Computed values

MACE-MPA-0 (machine-learned potential) run on Sn2GeSe3 in #164 finished: volume = 25.9 Å³ per atom